DFT results

| formula | system | method | bond length from W to the ligand's carboxyl O [Å] | bond length from W to oxo [Å] | bond length from W to hydroxide [Å] |
|---|---|---|---|---|---|
| [WO2(C3H2O4)(OH)2]2- in aqueous media | distorted octahedral, singlet, ligand bound by 2 carboxyl O; ligand, in any protonation state: malonate | B3LYP-D4/C-PCM with no outer waters | 2.210 | 1.750 | 1.972 |